Calculated properties

Compound	System	experiment	Method	Remark	Result
P6/mmm NbB2(10-11) on Ia-3 Y2O3(110)	-	-	r2SCAN+rVV10 with HSE06 band edges	this method failed a lab check: a barrier's change between two metals on one substrate	n-SBH 1.93 eV; p-SBH 3.75 eV
Zr2Rh on InGaAs2(001)	-	-	r2SCAN with HSE06 band edges	this method failed its lab check	n-SBH -0.21 eV; p-SBH 0.73 eV
amorphous Ta0.8Zr0.2O2.4 on GaN	-	-	r2SCAN with hybrid band edges	a learned potential made the glass; this method failed a lab check: barrier for electrons	conduction band offset ΔEc (positive if lower in GaN) 1.315 eV
trigonal GaAsO4(01-12) with a tetragonal MoO2(001) overlayer	-	-	r2SCAN+rVV10 with HSE06 band edges	this method failed a lab check: a barrier's change between two metals on one substrate	n-SBH 1.56 eV; p-SBH 3.75 eV
Ti0.9B0.1O1.95/GaN interface	-	-	r2SCAN with hybrid band edges	a learned potential made the glass	valence band offset ΔEv (positive if lower in Ti0.9B0.1O1.95) 0.983 eV
antifluorite Na2O(110) with a cubic NdSe(100) overlayer	-	-	r2SCAN+rVV10 with HSE06 band edges	this method failed a lab check: a barrier's change between two metals on one substrate; 4f levels left out	n-SBH 0.25 eV; p-SBH 3.34 eV
Zn0.0625Cd0.9375Te/MgTe on MgTe(001)	-	-	HSE06+SOC	-	conduction band offset ΔEc (positive if lower in Zn0.0625Cd0.9375Te) 0.987 eV; valence band offset ΔEv (positive if lower in MgTe) 0.734 eV; theoretical energy gap of Zn0.0625Cd0.9375Te 1.282 eV; theoretical energy gap of MgTe 3.003 eV
AlxGa1−xN (x = 0.5625)/AlxGa1−xN (x = 0.0625) heterojunction (substrate: AlN(0001))	-	-	HSE06+SOC	this method failed a lab check: barrier for holes	valence band offset ΔEv (positive if lower in Al0.0625Ga0.9375N) -0.465 eV
P4/mmm TiAl(110) on R-3m Ba3Nb2O8(01-12)	-	-	r2SCAN+rVV10	this method failed a lab check: work of separation	interfacial work of separation 1.15 J m-2
Sn in place of Si at the interface of WSi2(110) on Si(001)	1.12×10¹⁴ per cm²	-	DFT-r2SCAN	an idealized interface; this method failed its lab check	energy at the Si site in bulk WSi2 relative to the main interface site 2.21 eV
amorphous SiO2/predominantly crystalline HfO2 with an oxide layer of 75% calcium and 25% magnesium	-	-	r2SCAN with HSE06's opening	a learned potential made the glass	theoretical slab Eg 4.939 eV
Ni3Ir in contact with HfSiO4	-	-	DFT-r2SCAN	a learned potential made the glass	work function of the metal surface exposed by separating the interface 4.416 eV; unrelaxed W_sep 1.162 J m-2
GaPt in contact with SiO2	-	-	DFT-r2SCAN	a learned potential made the glass	effective workfunction Φ_eff 4.337 eV; work function of the metal surface exposed by separating the interface 4.566 eV; unrelaxed W_sep 0.132 J m-2
amorphous Sr2Y2O5 on GaN	-	-	dielectric-dependent PBE0	a learned potential made the glass	theoretical gate dielectric bandgap 5.107 eV
CaxPb1−xHfO3 (x = 0.5)/SrxPb1−xSnO3 (x = 0.5) heterojunction (substrate: Ca0.5Pb0.5HfO3(001))	-	-	a dielectric-dependent hybrid+SOC	this method failed a lab check: barrier for electrons	conduction band offset ΔEc (positive if lower in Ca0.5Pb0.5HfO3) -1.641 eV
Ge_Al or Ge_Ga at the Al0.5Ga0.5As/GaAs(001) interface	sheet concentration of 1.56×10¹⁴ atoms/cm²	-	DFT-HSE06	-	interface segregation energy with respect to a bulk-like site in GaAs -0.04 eV; interface segregation energy with respect to a bulk-like site in Al0.5Ga0.5As 0.02 eV; partition energy in Al0.5Ga0.5As relative to GaAs -0.06 eV
cubic GaSb(110)/tetragonal InGaSb2(100) [zincblende (110)] junction	-	-	r2SCAN+rVV10 with HSE06 band edges	not checked against measurements	valence band offset ΔEv (positive if lower in InGaSb2) -0.08 eV; conduction band offset ΔEc (positive if lower in InGaSb2) 0.42 eV
film of TaNi2 on AlP(110)	-	-	r2SCAN with HSE06 band edges	this method failed its lab check	n-SBH 0.67 eV; p-SBH 1.59 eV
Aea2 Si2CN4(100) on Fm-3m Al(111)	-	-	r2SCAN+rVV10	this method missed its lab check	film electronic permittivity (out-of-plane) 2.89
tetragonal TlInTe2(100) with a B2 SmRh(111) overlayer	-	-	r2SCAN+rVV10 with HSE06 band edges	this method failed a lab check: a barrier's change between two metals on one substrate; 4f levels left out	n-SBH 0.40 eV; p-SBH 0.51 eV
tetragonal Ca4As2O(001) on top of cubic ZnS(110)	-	-	r2SCAN+rVV10	-	interfacial work of separation 0.67 J m-2; d_min (film–substrate) 2.38 Å; interface dipole -1.55 eV
cubic NbO(100) on top of cubic Li2AgSb(100)	-	-	r2SCAN+rVV10	-	d_min (film–substrate) 1.96 Å; interface dipole -0.23 eV
WSi2 on Si(001)	-	WSi2 on Si: Schottky barrier for electrons = 0.65 eV ((100) face, n-type Si, polycrystalline silicide), Schottky barrier for holes = 0.43 eV (p-type)	r2SCAN with HSE06 band edges	this method failed its lab check	n-SBH 0.61 eV; p-SBH 0.51 eV
Li on CdZnTe2(001)	-	-	DFT-r2SCAN	-	interfacial energy -3.60 J m-2